Compound  Space group  Case  Functional  Remark  Result
LiCrAs2O7  C2, No. 5  -  PBE+U  -  highest spin moment of any atom 2.910 μ_B
PtMoTe4  P-3m1  -  GGA-PBE  doubtful  near-Fermi-level density of states (DOS, window half-width ≈ 0.2 eV) 0.516 states/eV per atom
ordered Ge0.25Si0.75C  P3m1, No. 156  biaxially strained by -1% in the (0001) plane  HSE06@PBE  -  calculated smallest valence-to-conduction band gap at the same k-point 4.385 eV
matlockite-type SrFBr  P4/nmm, No. 129  under uniaxial strain of -2% in the [110] direction  CHGNet 0.3.0+D3(BJ) (machine-learned potential)  -  strain energy 1.127 meV/atom; uniaxial stress σ (positive in tension) -0.891 GPa